Simulation summary

- Al1 O1 Zr3 in Cmcm: r2SCAN meta-GGA density of states within about 0.4 eV of the Fermi level 0.546 states/eV per atom
- (101̄0)-oriented Co1 Sn8 surface in P6̄2m, 20.8 Å thick film: GGA-PBEsol density of states within about 0.2 eV of the Fermi level 0.523 states/eV per atom
- Ba1 Pb4 S1 Te4 in Immm: TPSSh computed band gap 1.41 eV
- (110)-oriented Cs1 Hg1 Se3 Y1 surface in Cmcm, 4.1 Å thick film: r2SCAN meta-GGA surface energy 0.45 J/m²